DFT results

When the gas-phase dissociation GeMe(NH2)2⁺ → Ge(NH2)2 + CH3⁺ is calculated with ωB97M-V//ωB97X-D3(BJ) (remark: not checked against measurements), the 0 K dissociation energy is 4.86 eV.

When the gas-phase dissociation Ga(allyl)3⁺ → Ga(allyl)2 + allyl⁺ is calculated with ωB97M-V//ωB97X-D3(BJ) (remark: not checked against measurements), the 0 K dissociation energy is 2.94 eV.

We ran ωB97M-V//ωB97X-D3(BJ) on the gas-phase dissociation AlH2(NEt2)⁻ → AlH2⁻ + NEt2 (remark: not checked against measurements; the ion is at best metastable) and found that its 0 K dissociation energy is 2.81 eV.

When the gas-phase dissociation Mo(CF3)F5⁺ (rearranged) → Mo(CF3)F4⁺ (rearranged) + F is calculated with ωB97M-V//ωB97X-D3(BJ) (remark: not checked against measurements), the 0 K dissociation energy is 4.23 eV.

We ran ωB97M-V//ωB97X-D3(BJ) on the gas-phase dissociation OsMe2⁻ → OsMe⁻ + CH3 (remark: not checked against measurements; a ground state's spin is unsure) and found that its 0 K dissociation energy is 2.90 eV.

When removal of one neutral chlorine atom from gaseous VOCl⁻ to leave VO⁻ is calculated with ωB97M-V//ωB97X-D3(BJ) (remark: not checked against measurements), the 0 K dissociation energy is 5.09 eV.

We ran ωB97M-V//ωB97X-D3(BJ) on the gas-phase dissociation SiMe2(SH)⁻ → SiMe(SH)⁻ + CH3 (remark: not checked against measurements) and found that its 0 K dissociation energy is 3.14 eV.

When cleavage of free RhCl2Br⁺ into RhClBr and Cl with the charge retained on the Cl fragment is calculated with ωB97M-V//ωB97X-D3(BJ) (remark: not checked against measurements; a ground state's spin is unsure), the 0 K dissociation energy is 5.01 eV.

When the gas-phase dissociation CH2=CHCN⁺ → C2H3 + CN⁺ (parent molecule: acrylonitrile) is calculated with ωB97M-V//ωB97X-D3(BJ) (remark: not checked against measurements), the 0 K dissociation energy is 9.14 eV.

When the gas-phase dissociation GaCl(OH2)⁻ (in loosely held pieces) → Ga(OH2) + Cl⁻ is calculated with ωB97M-V//ωB97X-D3(BJ) (remark: not checked against measurements), the 0 K dissociation energy is 1.56 eV.

When removal of one neutral chlorine atom from gaseous SiCl3(NH2)⁻ to leave SiCl2(NH2)⁻ is calculated with ωB97M-V//ωB97X-D3(BJ) (remark: not checked against measurements), the 0 K dissociation energy is 2.79 eV.

When the Ru(C4H6)(CO)⁺ + CO dissociation channel of isolated Ru(C4H6)(CO)2⁺ (ligand: butadiene) is calculated with ωB97M-V//ωB97X-D3(BJ) (remark: not checked against measurements; far from the other functionals), the 0 K dissociation energy is 1.66 eV.

When the gas-phase dissociation SeH(SH)⁻ → Se(SH)⁻ + H is calculated with ωB97M-V//ωB97X-D3(BJ) (remark: not checked against measurements), the 0 K dissociation energy is 1.80 eV.

When the gas-phase dissociation TiCp(NH2)3⁻ → TiCp(NH2)2⁻ + NH2 is calculated with ωB97M-V//ωB97X-D3(BJ) (remark: not checked against measurements), the 0 K dissociation energy is 3.46 eV.

When the gas-phase dissociation SiHMeCl⁺ → SiHMe + Cl⁺ is calculated with ωB97M-V//ωB97X-D3(BJ) (remark: not checked against measurements), the 0 K dissociation energy is 9.55 eV.

When removal of one neutral chlorine atom from gaseous SeOCl⁻ to leave SeO⁻ is calculated with ωB97M-V//ωB97X-D3(BJ) (remark: not checked against measurements; a ground state's spin is unsure), the 0 K dissociation energy is 2.97 eV.